At the PBE+D3(BJ) level, Al4Te2SeS (space group P3m1) (+0.8% biaxial strain in the (0001) plane) shows a mean atomic volume of 26.8 A^3/atom. According to DFT-PBEsol, trigonal HfSnSO (space group P3m1) has a frequency of the lowest Γ-point optical mode (negative values denote imaginary frequencies) of -55.07 cm^-1. According to MACE-MPA-0 (machine-learned potential), monoclinic Mn<sub>3</sub>FeP<sub>4</sub> (space group Pm) (biaxially strained by +1.5% in the (010) plane) has a strain energy E<sub>s</sub> of 7.043 meV per atom and an avg. in-plane stress (+ = tension) of 6.512 GPa. According to r2SCAN+rVV10, SrTiO3 (space group Imma) (-0.8% biaxial strain in the (001) plane) (remark: doubtful) has a hole effective mass (harmonic mean over directions) of 1.424 m0.